First-principles data

formula; symmetry; system; theory; n-type Seebeck coefficient S (n = 10²¹ cm⁻³, T = 600 K, τ⁻¹ ∝ DOS) [μV/K]; thermoelectric power for 10²¹ holes/cm³ at 600 K assuming a relaxation time inversely proportional to the density of states [μV/K]
ScSeCl; Pmmn; temperature: 600, doping: 21; scattering in proportion to the density of states in r2SCAN with spin-orbit coupling; -110; 4
K2CuP; Cmcm; temperature: 600, doping: 21; scattering in proportion to the density of states in r2SCAN with spin-orbit coupling; 8; 148